Calculated properties

Q: What does HSE06+rVV10 on r²SCAN+rVV10 geometries give for single Mn adatom on a free-standing h-BN monolayer containing a single B vacancy (remark: not checked against measurements; leaving the opening costs more)?
A: The energy barrier for passing through the monolayer from the landing site is 0.62 eV.

Q: What does HSE06 on r²SCAN+rVV10 geometries give for antipolar orthorhombic (Pbca) HfO2 with Al on 3.12% of the cation sites and F on 1.56% of the anion sites (stress-free, one quasi-random Hf31AlO63F cell) (remark: not checked against measurements)?
A: The ΔE_HOMO relative to the polar Pca2_1 phase, aligned at the anions is -0.08 eV and the ΔE_CBM vs polar Pca21 phase (anion alignment) is -0.23 eV.